Compound  Space group  Case  Theory  Remark  Average distance between the defect H atom and 4 neighboring Ca atoms [Å]
CaF2 (calcium difluoride)  No. 225  complex formed by a missing F atom and an interstitial H atom, q = 0, point group Td  PBEsol at r2SCAN's lattice  the H fills the vacancy  2.357